We ran ωB97M-V//ωB97X-D3(BJ) on the gas-phase ligand exchange Cu(dmap)2 + BCl3 → Cu(dmap)Cl + BCl2OCH(CH2N(CH3)2)(CH3) (dmap: 1-dimethylamino-2-propoxide) (remark: not checked against measurements) and found that its ΔH of reaction at 298 K is -132.8 kJ mol⁻¹, its Gibbs free energy of reaction at 100 °C and 1 bar is -139.2 kJ mol⁻¹, its Gibbs free energy of reaction at 200 °C and 1 bar is -141.2 kJ mol⁻¹, its Gibbs free energy of reaction at 300 °C and 1 bar is -143.2 kJ mol⁻¹ and its Gibbs free energy of reaction at 400 °C and 1 bar is -145.3 kJ mol⁻¹. We ran r2SCAN meta-GGA on scandium trialuminide (Pm-3m) (L12 structure, in uniaxial strain normal to (111), lateral lattice held) and found that its bond length d of the most stretched Al–Al pair at a tensile strain of 15% is 3.182 Å, its bond length d of the most stretched Al–Al pair at a tensile strain of 18% is 3.243 Å, its bond length d of the most stretched Al–Al pair at a tensile strain of 21% is 3.304 Å and its bond length d of the most stretched Al–Al pair at a tensile strain of 24% is 3.365 Å.